{"compound": "ferroelectric orthorhombic hafnium oxide", "system": "titanium at an interstitial site", "method": "HSE06", "r_min(Ti–O), charge state q = +4 [Å]": 1.86, "r_min(Ti–O), charge state q = +3 [Å]": 1.92, "r_min(Ti–O), charge state q = +2 [Å]": 1.93, "r_min(Ti–O), charge state q = +1 [Å]": 1.96, "r_min(Ti–O), charge state q = 0 [Å]": 2.04, "r_min(Ti–O), charge state q = -2 [Å]": 2.04}
{"compound": "B-tantalum pentoxide", "space_group": "C2/c, no. 15", "system": "titanium at an interstitial site", "method": "HSE06", "r_min(Ti–O), charge state q = +4 [Å]": 1.85, "r_min(Ti–O), charge state q = +3 [Å]": 1.90, "r_min(Ti–O), charge state q = +2 [Å]": 1.99, "r_min(Ti–O), charge state q = +1 [Å]": 2.00, "r_min(Ti–O), charge state q = 0 [Å]": 2.01}
{"compound": "HfZrO4 (HZO)", "space_group": "Cmmm, no. 65", "system": "titanium at an interstitial site", "method": "DD-RSH-CAM", "r_min(Ti–O), charge state q = +4 [Å]": 1.86, "r_min(Ti–O), charge state q = +3 [Å]": 1.91, "r_min(Ti–O), charge state q = +2 [Å]": 1.96, "r_min(Ti–O), charge state q = +1 [Å]": 2.05, "r_min(Ti–O), charge state q = -1 [Å]": 2.12, "r_min(Ti–O), charge state q = -2 [Å]": 2.13}